Simulation summary

An In atom (neighbours O at 2.11, 2.14, 2.14, 2.14 and 2.34 Å; nearest metal Ga at 3.12 Å) in amorphous mixed oxide of indium, gallium and zinc in the atomic proportions 1:2:1 (melt-quench model no. 6, without defects) was studied in LAK ΔSCF on r2SCAN geometries (remark: not checked against measurements; a learned potential made the glass), where its In 3d XPS binding energy shift vs. the mean over In atoms in the defect-free film equals 0.22 eV.